With DFT-PBEsol, we obtain for BC2V6 (R-3) a calculated band gap of 0.00 eV.

Calculations on vacancy-ordered double perovskite Rb₂PtCl₆ (+0.5% biaxial strain in the (001) plane) with CHGNet 0.3.0 (machine-learned potential) yield an energy relative to the unstrained cell of 0.081 meV/atom and a mean in-plane stress, positive in tension of 0.092 GPa.

With CAM-B3LYP, we obtain for C₆H₁₆ClN (P31c, trigonal) a calculated smallest direct gap of 10.39 eV.

With DFT-PBEsol, we obtain for BaLaFe₂O₅ (P4/mmm, tetragonal) (spins alternating (001) planes) a net magnetic moment of 0.06 μB/atom.

With AM05, we obtain for Cu₃AgAl₄O₈ (R3̄m, rhombohedral) a volume of 10.2 Å³/atom.

Calculations on Bi₈Te₃ (R3̄m, rhombohedral) (at 6 GPa) with DFT-r2SCAN yield a lattice constant a of 4.377 Å, a lattice constant c of 63.04 Å, a density of 9.787 g/cm³, a mean distance to the nearest neighbour of 3.034 Å, a shortest distance from Bi to its first shell of neighbours of 3.009 Å and a longest distance from Bi to its first shell of neighbours of 3.174 Å.

Calculations on Co₄Pd₃Ni₃ (P3m1, trigonal) with SevenNet-l3i5 (machine-learned potential) yield an elastic constant C44 of 44.27 GPa, a Poisson's ratio (Hill average) of 0.355, a longitudinal speed of sound in a polycrystal of 5.354 km/s, a transverse speed of sound in a polycrystal of 2.537 km/s and an elastic Debye temperature of 366.3 K.

With DFT-PBEsol, we obtain for Pd6Si (P4/mmm) (remark: without LO-TO splitting) a highest zone-center phonon frequency of 367 cm-1.

With MS2, we obtain for Sr₃WO₆ (C2/m, monoclinic) a calculated band gap of 3.19 eV.

With DFT-HSE06, we obtain for a sheet of Ge2S3Te (+1.6% biaxial strain in its plane) (remark: doubtful) a work function of 5.39 eV.

With DFT-PBEsol, we obtain for Ti₄Pd (I4/mmm, tetragonal) a calculated band gap of 0.00 eV.

Calculations on CsSrP (P4/nmm) with DFT-PBEsol (remark: without LO-TO splitting) yield a highest zone-center phonon frequency of 197 cm-1.

Calculations on ZrNbSi (P6̄2m, hexagonal) with DFT-HSE06 (remark: without LO-TO splitting) yield a highest zone-center phonon frequency of 437 cm-1.

With DFT-r2SCAN, we obtain for Lu₂BiO₂ (I4/mmm, tetragonal) (at 8 GPa) a volume of 17.6 Å³/atom.

With TM, we obtain for In₃Al₂P₃Sb₂ (Imm2, orthorhombic) a calculated smallest direct gap of 0.730 eV.

With DFT-PBEsol, we obtain for Ga₂AlN₂P (Imm2, orthorhombic) (+0.5% biaxial strain in the (010) plane) an onset of strong absorption (10 per μm) of 2.890 eV, a reflectance at 589 nm of 26.08 %, a refractive index at 589 nm of 3.075, an extinction coefficient at 589 nm of 0.182, a refractive index at 193 nm of 2.445 and an extinction coefficient at 193 nm of 2.233.

Calculations on VPdCoNi (Pmmm, orthorhombic) with MACE-MPA-0 (machine-learned potential) (remark: without LO-TO splitting) yield a highest zone-center phonon frequency of 252 cm-1.

With DFT-r2SCAN, we obtain for MgHf₂Ni₄Al (P3̄m1, trigonal) a lattice constant a of 4.111 Å, a lattice constant c of 7.939 Å, a density of 9.190 g/cm³ and a mean distance to the nearest neighbour of 2.516 Å.

With DFT-PBEsol, we obtain for ScGaAlN₃ (P3m1, trigonal) (+1.8% shear strain between [0001] and [11-20]) a lowest optical phonon at the zone centre (negative if imaginary) of 125.7 cm⁻¹, a mean electronic relative permittivity of 8.002 and a long-wavelength refractive index (mean over directions) of 2.829.

Calculations on D022 VPt₃ (I4/mmm, tetragonal) with PBEsol+DMFT yield a largest lasting moment of a d shell in the paramagnet of 0.607 μB, a largest instantaneous moment of a d shell of 1.954 μB and a mass enhancement of the quasiparticles of 1.363.

With r2SCAN+D3(BJ), we obtain for C₆H₃Br₃ (C2/c, monoclinic) a calculated smallest direct gap of 3.464 eV.

Calculations on ordered Mg₀.₅Hg₀.₅S (P3m1, trigonal) with DFT (LDA) yield a formation energy of -0.95 eV/atom.

Calculations on Pt₄Co₄Ge (I4/mmm, tetragonal) with DFT-HSE06 (remark: doubtful: it includes the strain energy of another functional's geometry) yield a formation energy of -0.34 eV/atom.

Calculations on Rh10SnGe5 (Pm) (-1.5% biaxial strain in the (001) plane) with DFT-HSE06 yield a calculated band gap of 0.00 eV.

With PET-MAD-S 1.6 (machine-learned potential), we obtain for TiSiC₂ (Pmc2₁, orthorhombic) a volume of 11.3 Å³/atom.

With vdW-DF3-opt2, we obtain for Zr2WReS8 (Pmm2) (+3% shear strain between [100] and [001]) a density of states within about 0.4 eV of the Fermi level of 0.431 states/eV per atom, an energy relative to the unstrained cell of 2.299 meV/atom and a shear stress of 1.278 GPa.

With r2SCAN+rVV10, we obtain for FeSnPb2O6 (R-3) (R-3 order with 100% unlike pairs) a volume of 15.3 Å³/atom.

Calculations on BaCu₃O₄ (Cmmm, orthorhombic) with DFT-PBEsol (remark: doubtful) yield a largest spin moment on one atom of 0.186 μB.

Calculations on HfZrTi2O8 (P-42m) with DFT-HSE06 yield a lattice constant a of 4.910 Å, a lattice constant c of 5.170 Å, a density of 6.574 g/cm³ and a mean distance to the nearest neighbour of 1.969 Å.

Calculations on Zn₂HgP₆F₆ (C2/m, monoclinic) with r2SCAN+rVV10 yield a bulk modulus of 48 GPa.

With MGGAC, we obtain for MnFe (Pm3̄m, cubic) a net magnetic moment of 1.52 μB/atom.

Calculations on MnPt₆Zn (P4/mmm, tetragonal) with SCAN yield a density of states within about 0.2 eV of the Fermi level of 0.649 states/eV per atom, a spin polarisation near the Fermi level of 16.97 % and a largest spin moment on one atom of 4.026 μB.